First-principles data

An ordered monolayer of the amine C10H6F17N (R-NH2 → RNH2*, R = 1H,1H,2H,2H-perfluorodecyl) on Pd(111) (clean surface) (1-molecule cell, 2.54 molecules/nm²) was studied in r2SCAN+rVV10 on rev-vdW-DF2 geometries (remark: not checked against measurements; r2SCAN+rVV10's magnetism here may be an artefact), where its average reaction energy per adsorbate (uncoated surface and gas as reference, negative = favourable) equals -2.14 eV and its bare-substrate work function equals 5.34 eV.